{"compound": "Zr₂AsSe₆", "space_group": "C2/m", "method": "r2SCAN+rVV10", "C46 [GPa]": 15.5}